Computed values

At the r2SCAN with the gap of HSE06, with independent particles level, MgBe2Se3 (Cc, No. 9) shows a film's extinction coefficient k at 532 nm of 0.00 and a film's refractive index n at 532 nm of 2.37.